First-principles data

According to r2SCAN + spin-orbit coupling, electrons in CsAlMo2O8 (P-3m1) (remark: The electrons are so heavy that they may hop rather than move in bands, which the calculation assumes) has a Seebeck coefficient at 600 K and a carrier concentration of 1e+18 cm⁻³ of -813 μV/K, a Seebeck coefficient at 600 K and a carrier concentration of 1e+19 cm⁻³ of -615 μV/K, a Seebeck coefficient at 600 K and a carrier concentration of 1e+20 cm⁻³ of -416 μV/K and a Seebeck coefficient at 600 K and a carrier concentration of 1e+21 cm⁻³ of -219 μV/K.
At the r2SCAN level, tetragonal Rh2CaGe2 (I4/mmm) shows a temperature coefficient of resistivity at room temperature of 0.36 % per K, a ρ(77 K) of 2.0 micro-ohm cm, a resistivity of a 8 nm nanowire along the most favorable of the three axes at room temperature of 23 micro-ohm cm, a current-weighted MFP at room temperature of 15 nm, a Drude lifetime τ_D at room temperature of 20 fs and a Wiedemann–Franz estimate of κ_e at room temperature of 56 W/m-K.
According to r2SCAN, orthorhombic Cr2C (dichromium carbide) (Pnnm) has a d_NN(Cr–C) of 1.99 angstrom.
At the r2SCAN+rVV10 level, monoclinic Sb3AsS6 (P21/m) (remark: without LO-TO splitting) shows a highest optical phonon frequency at Γ of 359 cm⁻¹.
According to HSE06 + spin-orbit coupling, conduction-band electrons in monoclinic TiZr2Mg3N6 (C2/m) has a Seebeck coefficient at 600 K and a carrier concentration of 1e+18 cm⁻³ of -594 μV/K, a Seebeck coefficient at 600 K and a carrier concentration of 1e+19 cm⁻³ of -397 μV/K, a Seebeck coefficient at 600 K and a carrier concentration of 1e+20 cm⁻³ of -209 μV/K and a Seebeck coefficient at 600 K and a carrier concentration of 1e+21 cm⁻³ of -69 μV/K.
According to r2SCAN + spin-orbit coupling, Zn2SnGeP4 (I-4) has an undoped Seebeck coefficient α at 900 K (scattering rate ∝ DOS) of -312 μV/K.
At the r2SCAN+rVV10 level, monoclinic InCdAgS3 (Cm) shows a largest phonon frequency in the Brillouin zone of 356 cm⁻¹, a highest zone-centre LO frequency of 356 cm⁻¹, a DOS-weighted average phonon frequency ω_av of 174 cm⁻¹, an equivalent Debye temperature for the first phonon frequency moment of 333 K, a largest phonon band gap of 65 cm⁻¹ and a zero-point energy correction of 32.3 meV per atom.
According to r2SCAN + spin-orbit coupling, monoclinic Pt2BaP3 (P21/c) (remark: The undoped crystal's own electrons and holes change the coefficient by 10 μV/K or more up to 10¹⁸ per cm³ at 300 K, up to 10²⁰ at 600 K and up to 10²⁰ at 900 K, and the second set's often at heavier doping and lower temperature too. Those values hang on the gap, and on giving electrons and holes the same relaxation time. r2SCAN usually makes a gap too narrow. HSE06 gives these bands a gap of 0.46 eV) has a thermopower S at room temperature (undoped, direction of third-highest electrical conductivity) of -103 μV/K, a thermopower S at 600 K (undoped, direction of third-highest electrical conductivity) of -182 μV/K and a thermopower S at 900 K (undoped, direction of third-highest electrical conductivity) of -158 μV/K.